Calculated properties

B-substituted GaAs (F-43m, 3.12% B occupancy on the Ga site, 6.9×10²⁰ cm⁻³), regularly spaced neutral dopants, constrained to the pristine r2SCAN cell, no SO coupling | TASK on r²SCAN geometries (remark: the same calculation in HSE06 missed its lab check) | theoretical dopant-induced band-gap change ΔE_g between host-derived band edges -0.156 eV